Simulation summary

We ran r2SCAN, with a core hole on SbTe3 (R-3m, no. 166) (element: Te) and found that its average Te 3d5/2 binding energy (core-hole method) is 572.70 eV and its site-to-site spread in Te 3d5/2 binding energy (max − min) is 1.80 eV.